DFT results

Formula  Symmetry  measured  Theory  Result
Li2BeSiO4  Pc  density = 2.688 g/cm³ (liberite)  r²SCAN+rVV10  density 2.74 g/cm3; formation energy with respect to competing phases -37 meV per atom; atomisation energy per atom 5.79 eV per atom
CaO6V2  C2/m  formation enthalpy = -2330 kJ/mol (298 K)  r²SCAN  E_form -2.8 eV per atom
NaO6RuSr3  R-3c  -  r²SCAN  maximum on-site magnetic moment 1.58 μ_B; magnetization 0.00 T; magnetic energy difference ΔE = E_other − EFM (lowest-energy other order) -21 meV per magnetic atom
GeHfNi  Pnma  -  r²SCAN  net spin moment 0.0 μB/atom